[DFT-r2SCAN] Ca₃LaInO₄ (I4mm, #107): magnetic moment per atom = 0.0 μB/atom
[r²SCAN+U] Cs2VO3 (Cmcm): mean atomic volume = 23 Å3/atom
[DFT-r2SCAN] Zr₂Co (I4/mcm, #140): magnetic moment per atom = 0.0 μB/atom
[Meep, on r²SCAN with the gap of HSE06] AuO (P2₁/c, #14): WGP extinction ratio at 193 nm = 36.1 dB, transmittance of the wire-grid polariser at a wavelength of 193 nm = 28 %
[DFT-r2SCAN] KMn₃N (P4/mmm, #123): mean atomic volume = 16 Å3/atom
[DFT-r2SCAN] Ba₂HfNbO₆ (Fm-3m, #225) (remark: the magnetic order is undecided): largest atomic magnetic moment = 0.18 μB, saturation magnetisation μ_0M_s = 0.00 T, abs((N_↑ − N_↓)/(N_↑ + N_↓)) at EF = 0.00 %, energy by which FM order is favored over the best competing order = -4 meV per magnetic atom
[DFT-r2SCAN] PtSe (P4₂/mmc, #131): K0 = 118 GPa
[phonons alone in r²SCAN, at 300 K] Sc₂SiBSe (P6₃/mmc, #194), spin-orbit: if heavy: phonon contribution to the electrical resistivity at 300 K at the r2SCAN level, with any spin-orbit coupling (SOC) correction included = 23.06 μΩ cm, electron mean free path λ at 300 K (r2SCAN, with any SOC correction) = 8.2 nm
[DFT-r2SCAN] Nb₃B₂ (P4/mbm, #127): λ × mean-squared phonon energy from r2SCAN (SOC correction included, if any) = 305 meV², logarithmic average phonon frequency ω_log in r2SCAN, including any spin-orbit correction = 32.1 meV
[Boltzmann equation in PET-MAD, on a structure that the potential relaxed and DFT didn't] Lu₂AlSbSiB₂O₁₂ (R3, #146), temperature: 300: mean phonon thermal conductivity κph at 300 K from the Peierls-Boltzmann equation with a learned interatomic potential = 7.37 W/m-K, BTE-calculated κ_latt in the direction of easiest heat flow at 300 K (ML interatomic potential) = 7.78 W/m-K, lattice contribution to the thermal conductivity at 300 K, minimized over direction (Boltzmann equation, ML interatomic potential) = 6.55 W/m-K, ratio of κL along the most conductive direction to that along the least conductive at 300 K (Boltzmann transport, ML interatomic potential) = 1.19, mean phonon thermal conductivity κph at 300 K for isotopically pure material (Boltzmann transport, machine-learned force field) = 7.40 W/m-K, average phonon linewidth-to-frequency ratio at 300 K from the Boltzmann transport equation with a machine-learned interatomic potential = 1.11 %
[DFT-HSE06] CdAu₂SnO₄ (P2/m, #10): theoretical minimum direct band gap = 1.19 eV
[DFT-r2SCAN] NiGeTe (Pca21): formation enthalpy = -0.1 eV/atom
[r²SCAN+rVV10] trifluoramine oxide (Cc, #9), (201) surface plane: specific surface energy = 0.1 J m⁻²
[G0W0 with spin-orbit coupling] TiSn₅O₁₂ (P-42₁m, #113): theoretical band gap Eg = 2.9 eV
[anisotropic Eliashberg theory in r²SCAN] BeAl₄ (I4/m, #87), spin-orbit: if heavy: anisotropic Eliashberg Tc with the r2SCAN functional (incl. SOC correction, if any) = 3.4 K
[r²SCAN+DMFT at 600 K with no U on the anions, paramagnetic, from the conductivity under 0.5 eV] Sc₇Hf₂TaN₁₀ (P2/m, #10), double counting: following, bands: r2scan, kelvin: 600, wavelength: 633: ħω_p (DMFT, σ(ω) integrated from 0 to 0.5 eV) = 5.21 eV